Computed values

formula & symmetry & case & method & remark & result \\
\hline
Ruddlesden-Popper-type Ca2ZrO4 & - & Pbca phase, (001) film at a biaxial misfit strain of 0% & DFT-PBEsol & not checked against measurements & strain energy referenced to the fully relaxed, stress-free cell 10.0 meV per formula unit; mean in-plane stress σ∥ (tension positive) 0.0 GPa \\
polar orthorhombic (Pca21) ZrO2 with S on 3.12% of the anion sites & - & stress-free, Zr32O62S2 cell, single domain, axis 1 the long one and 3 along the polarization as counted from fluorite & DFT-HSE06 & not checked against measurements & d33 piezoelectric coefficient -2.3 pm/V; d31 piezoelectric coefficient -3.5 pm/V; d32 piezoelectric coefficient -3.0 pm/V; d15 piezoelectric coefficient -3.6 pm/V; d24 piezoelectric coefficient 8.5 pm/V; d33,f with in-plane substrate clamping, along c -4.30 pm/V \\
alpha-germanium & - & substitutional titanium (TiGe), charge state 0, 1×10²⁰ defects per cm³ & HSE06 (partly with r2SCAN force constants) + T-matrix and Boltzmann transport & the same calculation in r2SCAN missed its lab check; from a small supercell, whose images affect the defect strongly & κ_lat at room temperature with the defects modeled as pure mass disorder 64.0 W/m·K; κL (300 K, defect IFC perturbation only) 36.6 W/m·K \\
Al(CH3)F2 on Al/Co-terminated CoAl(110) & - & - & detailed balance with unit sticking on optB88-vdW//rev-vdW-DF2 & the same calculation in rev-vdW-DF2 missed its lab check on binding energies; some starts fell apart, so it may be short-lived & log10 k_des (s⁻¹) at 200 °C -0.4; log10 k_des (s⁻¹) at 300 °C 2.7; log10 k_des (s⁻¹) at 400 °C 4.9 \\
HN(CH3)2 adspecies on the Si termination of tetragonal WSi2(112) & - & - & detailed balance with unit sticking on optB88-vdW//rev-vdW-DF2 & the same calculation in rev-vdW-DF2 missed its lab check on binding energies & log10 k_des (s⁻¹) at 200 °C 2.6; log10 k_des (s⁻¹) at 300 °C 5.0; log10 k_des (s⁻¹) at 400 °C 6.7 \\
gas-phase DEA channel BH3(OH2) + e⁻ → BH2(OH2)⁻ (as loosely bound fragments) + H & - & - & CCSD(T)//ωB97X-D3(BJ) & not checked against measurements & thermochemical threshold at 0 K 0.84 eV \\
hydroxylated α-quartz SiO2(0001) (9.7 geminal silanols/nm²) & - & ordered monolayer of the aminosilane C16H34F3NSi (O-H* + R-SiMe2(NMe2) → O-SiMe2R* + HNMe2, R = 12,12,12-trifluorododecyl), 2.44 × 10¹⁴ molecules/cm², 2 per cell & r2SCAN+rVV10 on rev-vdW-DF2 geometries & not checked against measurements & reaction energy per molecule relative to the uncoated surface and gas-phase molecules (negative = favorable) -1.33 eV \\
SnEt4 adsorbed on hydroxylated α-Al2O3(0001), with 15.3 bridging OH per nm² & - & molecular adsorption, coverage 0.73 nm⁻² & HSE06-D3//r2SCAN+rVV10 & not checked against measurements & ΔE_ads (negative means binding) -0.91 eV \\
the gas-phase dissociative electron attachment e⁻ + MoF2Cl2 → MoFCl2 + F⁻ & - & - & CCSD(T)//ωB97X-D3(BJ) & not checked against measurements & thermochemical threshold at 0 K 1.20 eV \\
α-PbO2-type TiO2 with 1 Be for Ti and 2 F for O in 16 formula units & - & lowest arrangement found, stress-free & DFT (LDA) & the same calculation in r2SCAN+rVV10 missed its lab check; the rutile cell is partly reconstructed; the rutile cell can't hold a distortion that may lower it; the α-PbO2-type cell is partly reconstructed; these methods wrongly put other TiO2 phases below rutile; the α-PbO2-type cell's phonons weren't tested & energy relative to rutile -14.3 meV per formula unit \\
β1-NiZn & - & - & r2SCAN + SOC & not checked against measurements & (ρ₀λ)_a, constant mean free path 13.6 ×10⁻¹⁶ Ω m²; c-axis ρ₀λ figure of merit in the constant-mean-free-path approximation 6.32 ×10⁻¹⁶ Ω m²; ρλ averaged over directions at constant λ 9.83 ×10⁻¹⁶ Ω m² \\
BHCl2 on the (110) surface of tungsten & - & - & optB88-vdW//rev-vdW-DF2 & the same calculation in rev-vdW-DF2 missed its lab check on binding energies & harmonic-oscillator adsorption free energy at 10 Pa, 200 °C -1.03 eV; harmonic-oscillator adsorption free energy at 10 Pa, 300 °C -0.77 eV; harmonic-oscillator adsorption free energy at 10 Pa, 400 °C -0.50 eV \\
H-saturated Si(001)-(2×1) surface & - & reaction SnCl2(g) + H* → SnHCl2* (insertion in a surface bond) at a surface Si atom, 2.36 nm² supercell & HSE06-D3(BJ)//r2SCAN+rVV10 with a CCSD(T) cluster correction & not checked against measurements & E_ads before reaction (negative = bound) -0.68 eV; ΔE from reactants at infinite separation to product -0.52 eV \\
the 180° domain wall on (10-10) in wurtzite Al0.917Ga0.083N & - & the zigzag inversion boundary IDB*, one random arrangement of 216 sites & r2SCAN+rVV10 & - & mean Al bond length inside a domain 1.889 Å; mean Ga bond length inside a domain 1.942 Å; lav(Al), domain wall 1.883 Å; lav(Ga), domain wall 1.939 Å \\
lone ruthenium atom on a free-standing one-layer 1T-PtS2 membrane with one missing S atom in the top face & - & adatom binding site reached from the lower side & r2SCAN+rVV10 & this method missed its lab check & z coordinate relative to the sheet's mid-plane -2.40 Å \\
clean Ru(0001) & - & ordered monolayer of the alkyne C8H6 (R-C≡CH → RCC* + ½ H2, R = phenyl) & rev-vdW-DF2 & this kind of calculation missed its lab check & surface density that minimises the energy per adsorbed molecule (3.17, 3.97 and 4.54 compared) 3.97 molecules/nm² \\
amorphous InGaZnO4 generated with a cooling rate of 270 K/ps & - & O atom (bonded to 2 In, 1 Ga and 1 Zn; 3.35 Å from the defect) at an O vacancy holding one H (charge +1; as H on metal; the missing O was bonded to 2 In, 1 Ga and 1 Zn; nearest metals Ga at 1.8 Å, In at 2.2 Å, In at 2.3 Å, Zn at 2.4 Å and In at 3.6 Å) & DFT-r2SCAN & such values missed their lab check; a learned potential made the glass & C_Q (e²qQ/h) of ¹⁷O 0.82 MHz; quadrupolar asymmetry 0.58 \\
gaseous Cu(dmap)2⁺ & - & singlet, cation of: bis(1-dimethylamino-2-propoxo)copper & ωB97X-D3(BJ) & - & q_Hirshfeld(Cu) 0.68 e; Hirshfeld charge on each 1-dimethylamino-2-propoxo ligand 0.16 e \\
dissociation of SiClOC(CH3)(CHC(CH3)(O))* into acac* and SiCl* on Si-terminated NiSi2(111) & - & acac: acetylacetonate & rev-vdW-DF2 & - & O–Si distance in the transition state, breaking bond 2.26 Å; absolute value of the transition-state imaginary frequency, frozen slab 143 cm-1; transition-state net Bader charge of the adsorbate -1.15 e; ΔZPE‡ (forward) -0.07 eV \\
monoclinic (P21/c) HfO2 with Ga on 18.8% of the cation sites and compensating vacancies on 4.69% of the O sites & - & stress-free, one quasi-random Hf26Ga6O61 cell & DFT-PBEsol & not checked against measurements & shortest pseudocubic lattice parameter 5.090 Å; middle pseudocubic lattice parameter 5.105 Å; maximum pseudocubic lattice parameter 5.268 Å \\
carborundum & No. 216 & substitutional O on the C site at the Si-core 30° Shockley partial, Burgers vector 1/6⟨112⟩, line along ⟨110⟩, glide plane (111), core structure: glide set, with its core atoms paired along the line, one defect per 12.3 Å of line & DFT-r2SCAN & - & shortest interatomic distance to O at the core in charge state +2 1.81 Å; Loewdin partial charge of the oxygen atom at the dislocation core, for overall defect charge +2 -0.72 e; distance of the lowest-energy site from the dislocation core centre, charge state +2 2.8 Å; ΔV/V (Voronoi) of its most favorable site in the clean core (q = +2) 6.6 % \\
wurtzite AlN with Zn on 12.5% of the cation sites and Mo on 4.17% of the cation sites & - & stress-free, one quasi-random Al40Zn6Mo2N48 cell & HSE06 on r2SCAN+rVV10 geometries & this method missed its lab check & calculated E_gap (counting any defect levels) 1.4 eV \\
clean Pt(111) & - & reaction MoCl5 → MoCl4* + Cl* at a full inhibitor layer of trimethoxy(propyl)silane (bound by Si(nPr)(OMe)3 → SiC6H15O3* + ½ H2; 1.8 per nm²), less one molecule per cell,, A = 1.67 nm², P = 10 Pa & transition-state theory on rev-vdW-DF2//r2SCAN+rVV10 & not checked against measurements; its electronic state is in doubt; with estimated vibrations & Ea(from adsorbed state, 400 °C) in the Arrhenius rate law 0.28 eV; log10(k/s⁻¹) from the adsorbed state at 400 °C 11.1; log10 of the backward rate constant (s⁻¹) at 400 °C 10.8; log10(r_fwd / s⁻¹) per site at 400 °C, reverse reaction neglected 4.1 \\
Mo(110)/m-HfO2(010)/Mo(110) (+5.6 O/nm²) & - & O atom (bonded to 3 Hf at 2.03 to 2.15 Å; 3.9 Å into the monoclinic HfO2(010) from the electrode's outer plane) in a stack & r2SCAN ΔSCF & atoms' shifts narrowly missed their lab check; one small model of the interface; the oxide's binding energies are probably too high & Fermi-level-referenced O 1s binding energy (calibrated with one measured line) 530.68 eV \\